First-principles data

GGA-PBEsol run on low-cristobalite SiO2(101) (single-silanol coverage: 4.9 nm⁻²), band of the rock of CH3 bonded to C (mixed with the skeletal bend at CH bonded to two C and O; the 5th highest in wavenumber of 5 such; 2 modes per cell) at the reacting site after the step O-H* + Hf(OiPr)4 → O-Hf(OiPr)3* + iPrOH, cell area 1.6 nm² (remark: not checked against measurements; another conformer than in r2SCAN+rVV10; the product may have lower forms; less sure, as it couples to atoms that were held) finished: out-of-plane IR intensity per cell = 11 km/mol